Simulation summary

When a sheet of brucite MgH2O2 (1 layer) is calculated with PBE+D3(BJ), the thickness excluding van der Waals radii is 4.006 angstrom and the lattice constant a is 3.159 angstrom.
We ran PBEsol on v_{Si}[0] in SiC (silicon carbide) [P63/mmc, No. 194] (48-atom cell) (remark: doubtful) and found that its D(E) averaged from about 0.4 eV below to about 0.4 eV above E_F is 0.215 states/eV per atom.
We ran LDA on v_{Al}[0] (next to 4 P) in Al4P3As [Amm2, No. 38] (under -1.2% of biaxial strain in the (001) plane, 32-atom cell) (remark: doubtful) and found that its net magnetic moment of the simulation cell (spin only) is 0.415 μ_B and its maximum local spin moment is 0.046 μ_B.
We ran LDA on the (001) facet of Ru2Al3 [I4/mmm, No. 139] (21.5 Å film) and found that its electron work function is 3.48 eV.
We ran HSE06@PBE on LaYAl2O6 [R32, No. 155] and found that its theoretical energy gap is 6.68 eV.
We ran rev-vdW-DF2 on a sheet of GeSb2Se4 [R3m, No. 160] (1 layer) (remark: doubtful: the gap is so narrow that the bands may be crossed or inverted) and found that its theoretical energy gap is 0.06 eV.
We ran PBE on a (100) film of WMo (about 8 Å thick) and found that its lattice constant a is 4.470 angstrom, its b is 4.496 angstrom, its mean nearest-neighbor separation is 2.663 angstrom and its thickness excluding van der Waals radii is 6.079 angstrom.
When the (10-10) surface of NbAl5 [P6322] (8.7 Å film) is calculated with r²SCAN, the D(E) averaged from about 0.2 eV below to about 0.2 eV above E_F is 0.465 states/eV per atom.
We ran AM05 on Zn2SeO [P-4m2] (remark: doubtful) and found that its D(E) averaged from about 0.4 eV below to about 0.4 eV above E_F is 0.024 states/eV per atom.
We ran r2SCAN+D3(BJ) on a sheet of orthorhombic arsenic (1 layer) and found that its energy of cleavage is 0.46 J/m^2.
We ran HSEsol on the (110) facet of AlAs (aluminum arsenide) (4.0 Å film) and found that its theoretical energy gap is 2.68 eV. When bulk AlAs (F-43m) is measured, the band gap is 2.16 eV (298 K).
When v_{P}[0] in Nb2CP [P63/mmc, No. 194] (32-atom cell) is calculated with PBEsol, the D(E) averaged from about 0.4 eV below to about 0.4 eV above E_F is 0.374 states/eV per atom.